Computed values

Q: What does PET-OMAD-S (machine-learned potential) give for a neutral carbon interstitial (Cᵢ) in Y₂AuIn₈ in P4/mmm (pure-element reservoirs, 33-atom supercell)?
A: The ΔEf is 2.09 eV.

Task: estimate the r2SCAN+rVV10 result for the neutral bromine self-interstitial (Brᵢ) in ReCl₂Br₂ in Immm (pure-element reservoirs, 30-atom supercell) (remark: doubtful: it includes the strain energy of another functional's geometry).
Answer: ΔEf 2.07 eV

Task: estimate the DFT (PBEsol) result for a neutral sulfur monovacancy (VS) (next to 1 Cd and 5 Pb) in Pb₆CdSnS₈ in P2/m (pure-element reservoirs, 32-atom supercell).
Answer: ΔEf 2.15 eV

Task: estimate the MS-PBEl result for a neutral germanium monovacancy (VGe) (site 1 of 2) in ordered Ge₀.₁₂₅Si₀.₈₇₅ in R3m (48-atom supercell, Ge-rich conditions) (remark: doubtful: it includes the strain energy of another functional's geometry).
Answer: ΔEf 3.75 eV

Task: estimate the r2SCAN+D3(BJ)-ATM result for a neutral hydrogen interstitial (Hᵢ) in ordered Cd₀.₁₂₅Zn₀.₈₇₅S₀.₈₇₅Se₀.₁₂₅ in Pm (pure-element reservoirs, 32-atom supercell).
Answer: ΔEf 2.46 eV

Task: estimate the r2SCAN+rVV10 result for a neutral arsenic monovacancy (VAs) (site 5 of 5) in In₅GaAs₅Sb in Cm (pure-element reservoirs, 36-atom supercell) (remark: doubtful: it includes the strain energy of another functional's geometry).
Answer: ΔEf 2.80 eV

Q: What does DFT (r2SCAN) give for a neutral copper interstitial (Cuᵢ) in ordered Cs₀.₅K₀.₅MgSb in P4mm (pure-element reservoirs, 24-atom supercell)?
A: The ΔEf is 2.10 eV.

Task: estimate the hybrid DFT (HSE06) result for a neutral bismuth-on-europium antisite (BiEu) in EuBi₂O₄Cl in P4/mmm (pure-element reservoirs, 32-atom supercell) (remark: doubtful: it includes the strain energy of another functional's geometry).
Answer: ΔEf 5.48 eV

Task: estimate the MACE-MPA-0 (machine-learned potential) result for a neutral zinc monovacancy (VZn) in MnCoPtZn in F4̄3m (pure-element reservoirs, 32-atom supercell).
Answer: ΔEf 2.07 eV

Task: estimate the DFT (r2SCAN) result for a neutral selenium monovacancy (VSe) (site 1 of 4) in ordered PtS₀.₅SeTe₀.₅ in Pm (pure-element reservoirs, 24-atom supercell) (remark: doubtful: it includes the strain energy of another functional's geometry).
Answer: ΔEf 1.95 eV

Q: What does hybrid DFT (HSE06) give for a neutral vanadium monovacancy (v_{V}) (site 1 of 4) in V₆WGe in Amm2 (pure-element reservoirs, 32-atom supercell) (remark: doubtful: it includes the strain energy of another functional's geometry)?
A: The ΔEf is 2.96 eV.

Q: What does vdW-DF-C09 give for a neutral Ge vacancy in Cu2MnGeSe4 in Pmn21 (32-atom cell, from the pure elements) (remark: doubtful: it includes the strain energy of another functional's geometry)?
A: The ΔEf is 1.66 eV.